Calculated properties

| formula | symmetry | system | theory | remark | highest-frequency Γ mode without LO–TO splitting [cm^-1] | experimental value |
|---|---|---|---|---|---|---|
| MgCl2 | P4_2/mnm | - | DFT (PBE) | without LO-TO splitting | 308 | - |
| ordered W0.5Mo0.5S2 | - | 2D sheet, both in-plane lattice constants changed by +1% | MACE-MPA-0+D3(BJ) (machine-learned potential) | without LO-TO splitting | 444 | - |
| ordered In0.75Al0.25P0.75Sb0.25 | Amm2 | - | DFT-LDA | without LO-TO splitting | 413 | - |
| TiO2 | Fd-3m | - | DFT (PBEsol) | without LO-TO splitting | 990 | TiO2 (rutile, P42/mnm): highest zone-centre phonon 826 cm⁻¹ (single crystal, B2g mode) |